Calculated properties

We ran r²SCAN on In3Cu2NiZr2Sc (Amm2) and found that its Cu 3d orbital occupancy per atom is 9.6, its mean energy of the filled copper 3d states measured from the Fermi level is -3.42 eV, its In 5s orbital occupancy per atom is 1.2, its mean energy of the filled indium 5s states measured from the Fermi level is -6.23 eV, its In 5p orbital occupancy per atom is 2.5 and its mean energy of the filled indium 5p states measured from the Fermi level is -2.82 eV.
We ran r²SCAN on In4Pt (P4/mmm) and found that its interband contribution to ε2 at 3 eV is 8.8 and its interband contribution to ε2 at 5 eV is 4.6.